## cristobalite-type BAsO4 (I-4), +0.75% biaxial strain in the (110) plane
DFT-PBEsol results
static dielectric constant: 5.8

## Y₂CdS₄ thiospinel, (001) biaxial strain, ε = +1%
DFT-r2SCAN results
static dielectric constant: 13.2

## hexagonal LaH₂F (#191), ε_[112̄0] = -2%, uniaxial
DFT-r2SCAN results
static dielectric constant: 13.3

## trigonal SnSi₇C₈ (#156)
r²SCAN+D3(BJ) results
static dielectric constant: 10.3

## tetragonal GaAlP₂ (#115), (110) biaxial strain, ε = +2.4%
DFT-PBEsol results
static dielectric constant: 11.9

## rhombohedral LiF₂H (#166), (0001) biaxial strain, ε = -1%
DFT-PBE results
static dielectric constant: 9.1

## hexagonal NaLiS (#194)
DFT-PBEsol results
static dielectric constant: 19.0

## HfO2 (P42/nmc)
DFT (LDA) results
static dielectric constant: 40.5
observed: HfO2 (phase not stated): static permittivity = 25 (298 K)